With transition-state theory on HSE06-D3(BJ)//r2SCAN+rVV10 with a ωB97M-V cluster correction, we obtain for the reaction Si3H8(g) + H* → Si2H5* + SiH4(g) (exchange with a surface group; the molecule's Si atom gives one of its own H atoms to the leaving group, and takes the surface's) at a surface Si atom on H-covered Si(111) (1.15 nm² cell) (remark: not checked against measurements) a log10 of the number of barrier crossings per second per free site from the gas at 1 Torr and 400 °C of -8.2, a log10 of the number of barrier crossings per second per free site from the gas at 1 Torr and 600 °C of -6.0, a log10 of the number of barrier crossings per second per free site from the gas at 1 Torr and 800 °C of -4.5, a log10 of the number of barrier crossings per second per free site from the gas at 1 Torr and 1000 °C of -3.5, a base-10 log of the elementary-step rate constant, in s⁻¹, from the adsorbed initial state at 400 °C of -0.2 and a base-10 log of the elementary-step rate constant, in s⁻¹, from the adsorbed initial state at 600 °C of 2.6.